Computed values

H + Cl system (two neutral atoms in free space), lowest-energy electronic solution found, vs. two non-interacting atoms
functional: scalar-relativistic LDA
remark: not checked against measurements
interaction energy (0.6 Å apart): 30.66 eV
interaction energy (0.7 Å apart): 14.47 eV
interaction energy (0.8 Å apart): 5.201 eV
interaction energy (0.9 Å apart): -0.051 eV
interaction energy (1 Å apart): -2.938 eV
interaction energy (1.1 Å apart): -4.420 eV

an isolated pair of neutral Cl and Y atoms, lowest electronic state found, relative to the separate atoms
functional: scalar-relativistic Hartree-Fock
remark: not checked against measurements
interaction energy (1.8 Å apart): 2.067 eV
interaction energy (2 Å apart): -1.986 eV
interaction energy (2.2 Å apart): -3.691 eV

N + Pd system (two neutral atoms in free space), lowest-energy electronic solution found, vs. two non-interacting atoms
functional: scalar-relativistic LDA
remark: not checked against measurements
interaction energy (1.6 Å apart): -3.249 eV

an isolated pair of neutral Ne and Y atoms, lowest electronic state found, relative to the separate atoms
functional: scalar-relativistic PBE0
remark: not checked against measurements
interaction energy (0.5 Å apart): 817.0 eV
interaction energy (0.6 Å apart): 471.2 eV
interaction energy (0.7 Å apart): 272.5 eV
interaction energy (0.8 Å apart): 163.2 eV
interaction energy (0.9 Å apart): 102.8 eV
interaction energy (1 Å apart): 67.56 eV

Nb + Sn system (two neutral atoms in free space), lowest-energy electronic solution found, vs. two non-interacting atoms
functional: scalar-relativistic MP2
remark: not checked against measurements
interaction energy (1.1 Å apart): 155.9 eV
interaction energy (1.2 Å apart): 104.4 eV
interaction energy (1.3 Å apart): 69.97 eV
interaction energy (1.4 Å apart): 46.51 eV
interaction energy (1.5 Å apart): 30.52 eV
interaction energy (1.6 Å apart): 19.74 eV

C + Sb system (two neutral atoms in free space), lowest-energy electronic solution found, vs. two non-interacting atoms
functional: scalar-relativistic PBE0
remark: not checked against measurements
interaction energy (0.5 Å apart): 661.6 eV
interaction energy (0.6 Å apart): 375.3 eV
interaction energy (0.7 Å apart): 221.4 eV
interaction energy (0.8 Å apart): 136.0 eV
interaction energy (0.9 Å apart): 86.29 eV
interaction energy (1 Å apart): 55.00 eV

P + V system (two neutral atoms in free space), lowest-energy electronic solution found, vs. two non-interacting atoms
functional: scalar-relativistic CCSD(T)
remark: not checked against measurements; less sure, as one determinant describes the pair poorly
interaction energy (1.1 Å apart): 41.05 eV

an isolated pair of neutral Br and Mo atoms, lowest electronic state found, relative to the separate atoms
functional: scalar-relativistic LDA
remark: not checked against measurements
interaction energy (0.3 Å apart): 9190.4 eV
interaction energy (0.35 Å apart): 6123.8 eV
interaction energy (0.4 Å apart): 4272.6 eV
interaction energy (0.45 Å apart): 3109.2 eV
interaction energy (0.5 Å apart): 2235.3 eV
interaction energy (0.6 Å apart): 1193.9 eV

Pd + Re system (two neutral atoms in free space), lowest-energy electronic solution found, vs. two non-interacting atoms
functional: scalar-relativistic ωB97M-V
remark: not checked against measurements
interaction energy (0.4 Å apart): 7759.3 eV
interaction energy (0.45 Å apart): 5364.5 eV
interaction energy (0.5 Å apart): 3794.3 eV
interaction energy (0.6 Å apart): 2049.2 eV
interaction energy (0.7 Å apart): 1172.9 eV
interaction energy (0.8 Å apart): 682.6 eV

Tc + Au system (two neutral atoms in free space), lowest-energy electronic solution found, vs. two non-interacting atoms
functional: scalar-relativistic r2SCAN
remark: not checked against measurements; r2SCAN's free Tc atom has a configuration that isn't the lowest in CCSD(T)
interaction energy (1.1 Å apart): 161.0 eV
interaction energy (1.2 Å apart): 101.5 eV
interaction energy (1.3 Å apart): 64.52 eV
interaction energy (1.4 Å apart): 41.34 eV
interaction energy (1.5 Å apart): 26.36 eV
interaction energy (1.6 Å apart): 16.19 eV

an isolated pair of neutral C and Ni atoms, lowest electronic state found, relative to the separate atoms
functional: scalar-relativistic Hartree-Fock
remark: not checked against measurements
interaction energy (0.1 Å apart): 11830.6 eV
interaction energy (0.125 Å apart): 8224.7 eV
interaction energy (0.15 Å apart): 5968.2 eV
interaction energy (0.2 Å apart): 3391.1 eV
interaction energy (0.25 Å apart): 2081.7 eV
interaction energy (0.3 Å apart): 1365.8 eV

He + Cd system (two neutral atoms in free space), lowest-energy electronic solution found, vs. two non-interacting atoms
functional: scalar-relativistic r2SCAN
remark: not checked against measurements
interaction energy (1.3 Å apart): 6.864 eV
interaction energy (1.4 Å apart): 4.846 eV
interaction energy (1.5 Å apart): 3.490 eV
interaction energy (1.6 Å apart): 2.558 eV
interaction energy (1.8 Å apart): 1.434 eV
interaction energy (2 Å apart): 0.833 eV

Na + Cs system (two neutral atoms in free space), lowest-energy electronic solution found, vs. two non-interacting atoms
functional: scalar-relativistic LDA
remark: not checked against measurements
interaction energy (2 Å apart): 3.653 eV
interaction energy (2.2 Å apart): 1.822 eV
interaction energy (2.4 Å apart): 0.817 eV
interaction energy (2.6 Å apart): 0.214 eV
interaction energy (2.8 Å apart): -0.175 eV
interaction energy (3 Å apart): -0.432 eV

an isolated pair of neutral Kr and Rb atoms, lowest electronic state found, relative to the separate atoms
functional: scalar-relativistic CCSD(T)
remark: not checked against measurements
interaction energy (2.2 Å apart): 4.420 eV
interaction energy (2.4 Å apart): 2.311 eV
interaction energy (2.6 Å apart): 1.197 eV
interaction energy (2.8 Å apart): 0.621 eV
interaction energy (3 Å apart): 0.327 eV
interaction energy (3.25 Å apart): 0.155 eV

Cu + Ir system (two neutral atoms in free space), lowest-energy electronic solution found, vs. two non-interacting atoms
functional: scalar-relativistic Hartree-Fock
remark: not checked against measurements
interaction energy (0.35 Å apart): 7829.0 eV
interaction energy (0.4 Å apart): 5297.7 eV
interaction energy (0.45 Å apart): 3716.0 eV
interaction energy (0.5 Å apart): 2672.8 eV
interaction energy (0.6 Å apart): 1414.6 eV
interaction energy (0.7 Å apart): 765.2 eV

an isolated pair of neutral V and La atoms, lowest electronic state found, relative to the separate atoms
functional: scalar-relativistic r2SCAN
remark: not checked against measurements
interaction energy (0.3 Å apart): 8104.4 eV
interaction energy (0.35 Å apart): 5472.4 eV
interaction energy (0.4 Å apart): 3856.2 eV
interaction energy (0.45 Å apart): 2775.6 eV
interaction energy (0.5 Å apart): 1994.2 eV
interaction energy (0.6 Å apart): 1071.2 eV